Formula, Space group, Case, Theory, Remark, Result
CaHfO3 (perovskite), -, "(001) layer biaxially strained by -2%, P21/m space group, pseudocubic a axis no longer than b", DFT-PBEsol, the same calculation in r2SCAN+rVV10 missed its lab check; r2SCAN+rVV10 missed a lab check of how strain shifts anatase's soft mode, soft-mode frequency along the a axis 194 cm^-1; soft-mode wavenumber along b 80 cm^-1; soft-mode frequency ω_s in the c direction 109 cm^-1; fractional soft-mode contribution to ε_ion along a 0.16; soft-mode share of the b-axis lattice permittivity 0.11; proportion of the ionic dielectric response along c arising from the soft phonon 0.17
monoclinic (P21/c) HfO2 with Sr on 3.12% of the cation sites and compensating vacancies on 1.56% of the O sites, -, "clamped to the polar phase's (001) plane at -1% biaxial strain, in its own lowest orientation, one quasi-random Hf31SrO63 cell", DFT (LDA), not checked against measurements, relative energy with respect to the ferroelectric Pca2_1 film -26.4 meV per formula unit
additional rhodium atom in the amorphous Si3N4 matrix, -, "q = 0, mean over supercells", DD-PBE0 on r2SCAN geometries, not checked against measurements; a learned potential made the glass; the guest binds to a flaw of the glass in some cells; a lower path may be missing, migration barrier over 10 Å from the lowest-energy site 2.97 eV
Mo5Ge3C, P63/mcm, r2SCAN-relaxed structure, r2SCAN + Boltzmann transport with a constant mean free path, not checked against measurements, "orbital MR (B ⊥ I, Bλ = 100 T nm, three-axis average) 2.2 %; orbital MR (B ⊥ I, Bλ = 1000 T nm, three-axis average) 59 %; three-axis-averaged longitudinal orbital magnetoresistance at Bλ = 100 T·nm 1.0 %; three-axis-averaged longitudinal orbital magnetoresistance at Bλ = 1000 T·nm 18 %"
BN, F-43m, γ-line for a rigid shift of 1/2[1-10] on the (110) plane, LDA on r2SCAN geometries, not checked against measurements, γ_us (normal relaxation only) 9015 mJ/m²
"amorphous multicomponent oxide with In, Ga and Zn cations in a mole ratio of 5:1:6", -, "In atom (bonded to 6 O; 2.87 Å from the defect) at interstitial H (charge -1; as H on metal; nearest metals Zn at 1.7 Å, Zn at 1.7 Å, Zn at 1.8 Å, In at 2.9 Å and Zn at 3.3 Å)", LAK on r2SCAN geometries, "such values missed their lab check, which had only other elements; a learned potential made the glass; usually not the lowest form at this charge; includes a lasting rearrangement of the glass", C_Q(¹¹⁵In) 191 MHz
interstitial H in amorphous In-Ga-Zn oxide (In:Ga:Zn = 1:1:4), -, 156-atom sample no. 4, r2SCAN + transition-state theory, "a learned potential made the glass; the activation energy is too high, to judge by measurements", base-10 logarithm of the defect diffusivity in cm²/s at 100 °C in the +1 charge state -13.6; base-10 logarithm of the defect diffusivity in cm²/s at 200 °C in the +1 charge state -11.2; base-10 logarithm of the defect diffusivity in cm²/s at 300 °C in the +1 charge state -9.6; base-10 logarithm of the defect diffusivity in cm²/s at 400 °C in the +1 charge state -8.5
α-quartz SiO2, P3221, "As on Si's site next to P on Si's site, charge -1, spin 1/2, about C1 symmetry, nucleus: O with 1 Si at 1.57 Å and 1 As at 1.93 Å, 1.93 Å from the atom with the most spin", DD-PBE0 on HSE06 geometries, this charge is never the stable one, ¹⁷O Fermi contact term -19.6 MHz; electron–nuclear dipolar coupling constant T for ¹⁷O (A∥ = A_iso + 2T) -9.25 MHz; C_Q(¹⁷O) -3.38 MHz; Voronoi atomic spin population ρ 0.063 electrons
amorphous In-Zn oxide (In:Zn = 1:1), -, "In atom (neighbours O at 2.08, 2.15, 2.16, 2.20, 2.23 and 2.28 Å; nearest metal In at 3.18 Å; 4.67 Å from the defect) at an O vacancy (charge +1; the missing O was bonded to 1 In and 3 Zn; nearest metals In at 1.8 Å, Zn at 1.9 Å, Zn at 2.2 Å, Zn at 2.6 Å and Zn at 3.3 Å)", HSE06 on r2SCAN geometries, not checked against measurements; a learned potential made the glass; it may ionize in a larger cell; this method's Ga and In couplings were 30 to 70% too small in two measured radicals; the isotropic part lacks core polarization; this form is never the stable one in HSE06, ¹¹⁵In isotropic hyperfine coupling constant 75.3 MHz; ¹¹⁵In hyperfine coupling tensor principal component (smallest in magnitude) 71.1 MHz; A_mid(¹¹⁵In) (hyperfine principal value of intermediate magnitude) 71.9 MHz; ¹¹⁵In hyperfine coupling tensor principal component (largest in magnitude) 83.0 MHz
CH3C(C)CH3_ad → CH3C(C)CH2_ad + H_ad on Al-terminated γ-TiAl (110), -, -, harmonic transition-state theory on RPBE//rev-vdW-DF2, -, log10 k_fwd (s⁻¹) at 200 °C 1.7; log10 k_fwd (s⁻¹) at 300 °C 3.7; log10 k_fwd (s⁻¹) at 400 °C 5.1; log10 of the reverse reaction rate per site in s⁻¹ at unit coverages and 300 °C 2.5
the gas-phase ion-pair formation e⁻ + AlMe3(OH2) → AlMe3⁻ + H2O⁺ + e⁻, -, -, PBE0-D3(BJ)//ωB97X-D3(BJ), not checked against measurements, thermodynamic threshold (T = 0 K) 13.04 eV
gaseous NiCl2(PH3), -, name: dichloro(phosphine)nickel, binary-encounter-Bethe (BEB) theory on Hartree-Fock orbitals with an ωB97M-V threshold, not checked against measurements; its ionization threshold is unsure; Hartree-Fock's electronic state may differ from DFT's, electron-impact TICS at 70 eV 13.3 Å²; electron-impact TICS at 100 eV 12.9 Å²; electron-impact TICS at 200 eV 10.3 Å²; electron-impact TICS at 500 eV 6.16 Å²; electron-impact TICS at 1000 eV 3.79 Å²
"peroxide-type STH defect (q = +2) in a-InGaZnO4 (low density, 4.75 g cm⁻³)", -, "at most a few Å from an O site at E_VBM, starting coordination 3 × Zn (r = 2.00, 2.07, 2.18 Å) + 1 × In (r = 2.20 Å)", hybrid DFT (HSE06), "a learned potential made the glass; not checked against measurements, and a related check on crystals missed; one site in one model", (+2/0) defect level below the bottom of the conduction band 2.06 eV; (+2/0) defect level above the top of the valence band 0.55 eV
Ruddlesden-Popper Ba3Zr2O7, -, "(001) film at -2% biaxial strain, space group Ccce, the ideal Ruddlesden-Popper cell's axes a ≤ b, single domain at 0 K and fixed strain", DFT-PBEsol, not checked against measurements, out-of-plane ε_r between E = −1 and +1 MV/cm 27.4; through-thickness polarization induced by a 1 MV/cm field 2.34 μC/cm2; out-of-plane energy storage density at 1 MV/cm 1.16 J/cm³
4-layer stack of InSe in AbbA BaaB AccA CaaC stacking, -, "stacking written from the bottom layer up, anion sites capitalized", HSE06 on r2SCAN+rVV10 geometries, not checked against measurements, average electrostatic potential at the atoms of layer 2 relative to those of layer 1 (layers numbered from the bottom) 13.9 mV; average electrostatic potential at the atoms of layer 3 relative to those of layer 2 (layers numbered from the bottom) 0.1 mV; average electrostatic potential at the atoms of layer 4 relative to those of layer 3 (layers numbered from the bottom) -13.4 mV
H-terminated Si0.5Ge0.5(100)-(2×1) (one H per dimer atom), -, "band of the rock of CH3 bonded to Si (mixed with the antisymmetric Si-C stretch of CH3 bonded to Si; the 2nd highest in wavenumber of 3 such; 2 modes per cell) at the reacting site after the step Si-H* + SiMe3(NMe2) → Si-SiMe3* + HNMe2, cell area 1.2 nm²", r2SCAN+rVV10, one random arrangement of the alloy; the product may have lower forms, harmonic vibrational frequency (intensity-weighted average) 746 cm^-1